## monoclinic ZrRb2Te3 (P2_1/c)
HSE results
calculated Eg^dir: 0.81 eV
calculated band gap in the presence of spin-orbit coupling: 0.68 eV

## Ca2SnGeSi2O10 (P-1), (110) surface
r²SCAN results
surface energy γ: 0.8 J m-2

## orthorhombic AlCuNi (Cmcm)
r²SCAN results
D_calc: 7.07 g cm⁻³
energy relative to competing phases: 37 meV atom⁻¹
cohesive energy: 4.46 eV/atom
DOS(EF): 0.26 per eV per atom

## orthorhombic MnY2S4 (Cmc2_1)
r²SCAN+rVV10 results
bulk elastic modulus: 78 GPa